Calculated properties

1. reaction Al(Me-amd)Cl2* → Al(Me-amd)Cl* + Cl* on Al-terminated NiAl(100), Me-amd: N,N'-dimethylacetamidinate: rev-vdW-DF2 (remark: this method missed its lab check) activation barrier from the adsorbed reactant 0.46 eV, energy of the transition state relative to the gas-phase reactant -3.04 eV